Simulation summary

BP (F-43m) with 6.25% of the P atoms replaced by Se (2.7×10²¹ cm⁻³), periodic array of neutral dopants, at the undoped r2SCAN lattice
functional: DFT (r2SCAN)
remark: the same calculation in HSE06 missed its lab check
change from spin-orbit coupling in the optical effective mass (undoped host with as many electrons in rigid bands): 0.0 %

gas-phase oxygen transfer Ir(Me-amd)(CO) + N2O → IrO(Me-amd)(CO) + N2, Me-amd: N,N'-dimethylacetamidinate
functional: ωB97X-D3(BJ)
Ir-O distance (new bond in the first product): 1.79 Å
Ir-O Mayer bond order (new bond in the first product): 1.57
Hirshfeld charge on the Ir in the first product: 0.21 e

rhombohedral LaAlO3, silver dopant on an aluminum site, with the pure elements as reservoirs
functional: rev-vdW-DF2 with HSE06 band edges
remark: not checked against measurements
formation energy with Fermi level in mid gap: 10.17 eV
most stable charge with Fermi level in mid gap: -1 e

the aqueous cleavage of the Ga-O bond of GaCl2(H2O)-OGa(OH)2(H2O) (a cluster model of Ga2O3) by HF with H3O⁺, 3 further explicit waters, etchant at 1 mol/L, its parts already together, a path on which the metal first binds the new group
functional: PBE0-D3(BJ)/SMD//B3LYP-D4
remark: this method missed its lab check; rough, as its top isn't a saddle; the metal has fewer neighbors than in many solids, so may react far more easily than its film; the metal may hold too few waters; ωB97M-V's barriers on metals are below measured ones; forms with a further bridge, which can be much lower, were left out
Gibbs energy barrier at 25 °C (largest rise from the reactants or any minimum reached first): 27.3 kJ/mol
log10 of the Eyring rate per bond in s⁻¹ (25 °C, 1 mol/L of preassociated etchant): 8.0

α-Al2O3, defect pair of a carbon dopant on an oxygen site and a germanium dopant on an aluminum site, charge 0, C1 symmetry
functional: PBEsol at r2SCAN's lattice
bond length C-Ge (at the defect): 1.825 Å

sinoite (Si2N2O), defect pair of an aluminum dopant on a silicon site and a boron dopant on a silicon site, charge -1, spin 1/2, about C1 symmetry, nucleus: Si with 1 O at 1.62 Å and 3 N at 1.70 to 1.77 Å, 1.77 Å from the atom with the most spin
functional: PBEsol on HSE06 geometries
remark: the isotropic part lacks core polarization
isotropic ²⁹Si hyperfine coupling a: 23.0 MHz
axial ²⁹Si hyperfine coupling b (A∥ = a + 2b): 0.36 MHz

bare (100) surface of MgO, ordered monolayer of the thiol C12H26S (R-SH → RS* + H*, R = dodecyl, H* on a surface anion), 4.55 molecules per nm², 2 per cell
functional: rev-vdW-DF2
remark: protons moved, so the layer isn't quite the equation's product
number of gauche bonds in the tails: 0 per cell
mean number of bonds to the surface: 1.5 per molecule
mean bond length from the molecule's S to the surface's Mg: 2.88 Å

substitutional In on an Hf site near the amorphous HfO2/amorphous In3GaZn2O8 interface, 1.2 Å into the amorphous HfO2 from interface 1, at a site bonded to 6 O
functional: HISS
remark: one site in one model; shallow levels aren't counted
stable charge with the Fermi level at the VBM of amorphous In3GaZn2O8: 0.00 e
stable charge with the Fermi level at the CBM of amorphous In3GaZn2O8: -1 e

β-Ga2O3(010) slab with a fluorinated surface holding 11.6 F per nm², ligand transfer F* + AlCl(CH3)2 → Cl* + AlF(CH3)2, which hands Cl to a top Ga atom (originally bonded to 3 F and 2 O; already with 2 Cl in place of as many F), 1.37 nm² cell
functional: rev-vdW-DF2//r2SCAN+rVV10
remark: not checked against measurements; other bonds change too; the ligand ends on another atom; the surface is metastable, as it has a lower form
reaction energy (from the most strongly bound state found to the separated products): 1.85 eV

Al3Ti (space group I4/mmm), antisite disorder, D022 structure, long-range order parameter 0.50, where 1 is ordered and 0 random, begun with parallel moments
functional: DFT (PBEsol)
remark: a cell changed shape, which a film might not allow; relaxed without spin
typical distance from Ti to the nearest Ti: 2.83 Å
typical distance from Ti to the nearest Al: 2.73 Å
typical distance from Al to the nearest Al: 2.76 Å

As1 Ga1 (space group F-43m), ordered alloy with aluminum at a site fraction x = 1/8 on the gallium sublattice, neutral Ga7AlAs8 cell of symmetry F-43m, in shear on (111) along [11-2], other stresses relaxed
functional: DFT (r2SCAN)
volume change (at 21% shear strain): -0.9 %
volume change (at 24.5% shear strain): -1.3 %
volume change (at 28% shear strain): -1.8 %
volume change (at 31.5% shear strain): -2.4 %
volume change (at 35% shear strain): -3.1 %
volume change (at 38.5% shear strain): -4.0 %

β-ZrF4(100) plus one ZrF4 formula unit, reaction ZrBr3* + F* + SiBr4(g) → ZrBr4* + SiFBr3(g) at the added Zr atom (originally bonded to 6 F), 1.54 nm² cell
functional: r2SCAN+rVV10
remark: not checked against measurements; a state may be metastable
reaction energy of the ligand's uptake: -0.01 eV